First-principles data

Task: estimate the hybrid DFT (HSE06) result for Zn substituting for Au in BaAu [Pnma] (1 in 16).
Answer: D(E) averaged from about 0.4 eV below to about 0.4 eV above EF 0.566 states/eV per atom

Task: estimate the DFT (LDA) result for Sr3Al2Ge4 [C2/m] (remark: doubtful: it includes the strain energy of another functional's geometry).
Answer: E_f -0.6 eV per atom

Task: estimate the mBEEF result for the (010) surface of Sc2HfNiCu2Al3 [Amm2] (12.0 Å film) (remark: doubtful: it includes the strain energy of another functional's geometry).
Answer: surface energy per unit area 1.7 J m⁻²

Task: estimate the HISS result for the (010) surface of Al5P4As [Cm] (3.9 Å film).
Answer: computed VBM–CBM gap 3.3 eV

Q: What does HSE06+D3(BJ) give for a sheet of Th2S2SeH2 [R-3m] (2 layers)?
A: The computed VBM–CBM gap is 3.6 eV.

Task: estimate the vdW-DF2 result for CuGeAsSe(11-20) surface [R3m] (3.9 Å thick layer).
Answer: EA 4.3 eV

Task: estimate the r²SCAN+rVV10 result for a neutral Ti vacancy (site 3 of 3) in ZrTi5C6 [P-3m1] (48-atom cell) (remark: doubtful: the cell's symmetry or starting geometry may have kept it from a lower structure).
Answer: D(E) averaged from about 0.4 eV below to about 0.4 eV above EF 0.225 states/eV per atom

Task: estimate the hybrid DFT (HSE06) result for a film, in (101) orientation, of CoIn2 (~8 Å thick, outermost Co replaced by Ir) (remark: doubtful: the cells may be in different spin or electronic states, so their differences needn't come from the stated change).
Answer: D(E) averaged from about 0.2 eV below to about 0.2 eV above EF 0.280 states/eV per atom